{"formula": "amorphous HfO2 with 6.7 OH per 100 Å² of surface", "case": "reaction O-H* + GaCl3 → O-GaCl2* + HCl at a full inhibitor layer of aniline (bound by aniline + OH* → C6H6N* + H2O; 4.2 per nm²), less one molecule per cell,, in-plane cell area 1.19 nm²", "xc": "rev-vdW-DF2//r2SCAN+rVV10", "remark": "not checked against measurements; one patch of a glass that a learned potential made", "transition-state energy (relative to the separated reactants) [eV]": -0.28, "activation barrier (from the adsorbed state) [eV]": 0.72, "shift of the transition-state energy by the inhibitor (inhibited less uninhibited surface, each at its best site) [eV]": 0.63, "reaction energy (from the separated reactants to the adsorbed products) [eV]": -0.74, "reaction energy (from the separated reactants to the separated products) [eV]": -0.42}